DFT results

crystal & symmetry & theory & remark & energy of mixing from Ge2Sb2Se2Te3 and Ge2Sb2Se2S3 in the Cm structure [meV/atom] \\
\hline
Ge2Sb2Se2Te2S & Cm & SevenNet-0 (machine-learned potential) & doubtful: the cell and its end members may not have kept one structure & 14.21 \\